Calculated properties

compound	symmetry	system	functional	lattice constant a [Å]	unit-cell parameter b [Å]	length of lattice vector c [Å]	average distance from the impurity site to the 7 nearest atoms [Å]	per-atom volume change ΔV/V0 [%]
ZrO2	Pca21	Re substituting for Zr, 1 in 8	r²SCAN	5.330	5.053	5.110	2.162	0.605